DFT results

We ran DFT (PBE) on ScIn3O6 (#146) and found that its a is 5.523 Å, its length of lattice vector c is 14.71 Å, its D_calc is 6.221 g cm⁻³, its average nearest-neighbour interatomic distance is 2.127 Å and its mean In–neighbor distance (6 nearest neighbors) is 2.224 Å. We ran DFT (PBE) on a substitutional W impurity at the Hf site (W(Hf)) (3-fold site) in epsilon-Hf3N2 (1 out of 21) and found that its a is 3.207 Å, its length of lattice vector c is 23.23 Å, its avg. dopant–NN distance (3 neighbors) is 2.281 Å and its ΔV_atom/V_atom is -1.166 %. When a substitutional Cl impurity at the O site (Cl(O)) (site 2 of 6) in MgCdZn4O6 (#1) (1 out of 12) is calculated with DFT (PBEsol), the a is 3.333 Å, the lattice constant b is 5.443 Å, the length of lattice vector c is 8.842 Å, the avg. dopant–NN distance (4 neighbors) is 2.421 Å and the ΔV_atom/V_atom is 5.664 %. We ran DFT (PBEsol) on hcp Ru and found that its a is 2.691 Å, its length of lattice vector c is 4.244 Å, its D_calc is 12.61 g cm⁻³, its average nearest-neighbour interatomic distance is 2.630 Å and its separation of the closest pair of atoms is 2.630 Å. In experiments on it, a = 2.71 Å (surface lattice constant of (0001)) and the density is 12.2 g/cm³ (hcp, 293 K). When c-BN is calculated with DFT (PBE), the a is 3.624 Å. Experiment gives BN (F-43m) a = 3.615 Å (zinc blende, high-pressure form). We ran r2SCAN meta-GGA on O substituting for N (site 3 of 5) in Sc3InN4 (Pmmm) (1 in 16) and found that its a is 3.220 Å, its lattice constant b is 4.542 Å, its length of lattice vector c is 12.87 Å, its avg. dopant–NN distance (6 neighbors) is 2.352 Å and its ΔV_atom/V_atom is -0.167 %. When Li3LaCS (#156) is calculated with DFT (PBE), the a is 3.946 Å, the length of lattice vector c is 6.638 Å, the D_calc is 3.780 g cm⁻³, the average nearest-neighbour interatomic distance is 2.376 Å and the mean S–neighbor distance (7 nearest neighbors) is 2.530 Å. We ran DFT (PBEsol) on Mn substituting for Fe in FePt2Co (P4/mmm) (1 in 8) and found that its a is 3.780 Å, its length of lattice vector c is 3.701 Å, its avg. dopant–NN distance (12 neighbors) is 2.669 Å and its ΔV_atom/V_atom is 0.149 %.